At the rev-vdW-DF2 level, the Ru_Co defect 1.9 Å beneath the Co/Si-terminated (110) surface of CoSi2 (remark: metastable, as the impurity lies lower away from the site) shows a Ru height above the topmost atoms of the clean surface of -1.81 Å, a distance of Ru from the ideal lattice position of 0.12 Å, a Ru–Si nearest-neighbour distance of 2.38 Å, a Bader effective charge of Ru of -1.53 e and a maximal displacement magnitude among host atoms of 0.23 Å. According to rev-vdW-DF2, HCO* dissociation to CO* and H* on the Mo/N termination of β-Mo2N(001) (remark: this method missed its lab check) has a forward activation barrier from the adsorbed reactant of 0.35 eV. At the r2SCAN+rVV10 level, a free-standing (111) film of 3 cation layers cut from monoclinic (P21/c) Hf0.5Zr0.5O2 (Hf and Zr in alternate planes, with 4 × (O replaced by 2 F) on each face per 49 Å² cell) (remark: not checked against measurements) shows an E_surf (mean of both faces, relative to the crystal and free HF and H2O at 0 K) of -0.8 J m⁻², an energy measured from bulk monoclinic (P21/c) and reservoirs of free HF and H2O at 0 K of -415.7 meV per cation, a substitution energy per O replaced with 2 F, relative to the clean slab, with HF as reactant and H2O as by-product (negative if exothermic) of -1.861 eV, an absolute value of the vacuum-level discontinuity across the film of 0.02 eV and a change in ionization potential relative to the bare film (from the bulk VBM, averaged over both surfaces) of 2.64 eV. At the r2SCAN+rVV10 level, rutile TiO2 with 2 La for Ti and 1 O vacancy in 8 formula units (lowest arrangement found, (110) film at +2% biaxial strain, space group P1) (remark: not checked against measurements; the rutile cell is partly reconstructed; for one orientation of the dopants) shows an effective coordination number (ECoN) of La of 6.1, a maximum atomic displacement of La relative to its ideal position of 0.75 Å and a maximum atomic displacement of O relative to its ideal position of 0.83 Å. At the r2SCAN+rVV10 level, a C atom (in C4H10Ga; bonded to 3 H and C; one of 2 alike) of reacted GaEt3 (split into C4H10Ga (on Ru) and C2H5 (on Ru)) on Ru(0001) with a quarter monolayer of atomic oxygen adsorbed at hcp hollows in a (2×2) arrangement (surface coverage 0.99 nm⁻²) (remark: other products may be lower) shows a C-H bond length (min) of 1.09 Å, a maximum bond distance r_max(C–H) of 1.12 Å, a bond length d(C-C) of 1.52 Å and a height along the surface normal, measured from the adsorbate-free slab's topmost heavy atom of 1.7 Å. At the r2SCAN+rVV10 on rescaled rev-vdW-DF2 geometries level, substitutional Cl at the Ti site 1.3 Å below the Al-terminated Al3Ti(110) surface (chlorine relaxes away from the ideal site) (remark: the same calculation in rev-vdW-DF2 missed its lab check on pure metals; metastable, as the impurity lies lower away from the site) shows a substitution energy of Cl for Ti (Cl referenced to gas-phase HCl minus ½ H2, Ti to solid Ti) of 1.92 eV and a segregation energy relative to the equivalent site 4.0 Å below the surface (negative if this site is favored) of -1.57 eV. According to r2SCAN+rVV10, the (11-20)-oriented 180° wall in LiTaO3 (R3c) (Y-oriented 180° wall, strained biaxially by +1% normal to the polar axis) (remark: not checked against measurements) has a computed VBM–CBM gap (of a single domain, on the supercell's k-mesh) of 4.4 eV, a computed VBM–CBM gap (with the walls, on the supercell's k-mesh) of 4.1 eV, a VBM energy measured from the VBM of a single domain of 0.05 eV and a conduction band offset relative to a single domain of -0.27 eV. According to harmonic transition-state theory on RPBE//rev-vdW-DF2, the reaction MoHCp(CO)2* → MoH(CO)2* + (Cp)* on Mo(110) (remark: a lower path, on which other bonds change too, may exist; DFT didn't follow the whole path) has a log₁₀ of the forward rate constant kf (s⁻¹) at 200 °C of -10.4, a log₁₀ of the forward rate constant kf (s⁻¹) at 300 °C of -6.1, a log₁₀ of the forward rate constant kf (s⁻¹) at 400 °C of -3.2 and a log10 of the reverse rate constant in s⁻¹ at 300 °C, per site at unit coverages of -2.9. At the r2SCAN+rVV10 level, SiH3(NEt2) adsorbed on bare anatase TiO2(101) (undissociated, 0.86 molecules/nm²) shows a net atoms-in-molecules (Bader) charge on the adsorbate of 0.11 e and a vacuum-level change caused by the adsorbate of -0.74 eV. At the LAK on r2SCAN geometries level, a Ga atom (bonded to 4 O; 2.88 Å from the defect) at interstitial H (charge -1; as H on metal; nearest metals Zn at 1.6 Å, Zn at 1.8 Å, Ga at 2.8 Å, Ga at 2.9 Å and Ga at 3.1 Å) in amorphous gallium-zinc oxide (1:2 Ga:Zn) (remark: such values missed their lab check; a learned potential made the glass; usually not the lowest form at this charge) shows a nuclear quadrupole coupling constant C_Q of ⁷¹Ga of -10.2 MHz. According to r2SCAN+rVV10, Mo(C6H6)2 adsorbed on a full inhibitor layer of acetylacetone (enol) (bound by Hacac + OH* → C5H7O2* + H2O; 3.6 per nm²), less one molecule per cell, on amorphous Al2O3 surface bearing 7.2 OH groups per nm² (A = 1.11 nm² per cell) (remark: not checked against measurements; a structure isn't fully relaxed; one patch of a glass that a learned potential made; the slab has a lower form) has a molecular ΔE_ads (negative for binding) of -0.55 eV. According to DFT-r2SCAN, an In atom (neighbours O at 2.05, 2.11, 2.12, 2.16 and 2.23 Å; nearest metal In at 3.28 Å; 4.94 Å from the defect) at an O vacancy (charge +1; the missing O was bonded to 1 In and 2 Zn; nearest metals In at 1.9 Å, Zn at 2.4 Å, Zn at 2.7 Å, Ga at 3.2 Å and Ga at 3.4 Å) in a-InGaZnO4 at a low density of 4.75 g/cm³ (remark: a learned potential made the glass; this form is never the stable one in HSE06) has a local s spin magnetization inside the PAW sphere of 0.006 electrons, a p component of the local spin magnetization in the PAW sphere of 0.000 electrons and a d-orbital spin population in the atom's PAW sphere of 0.000 electrons.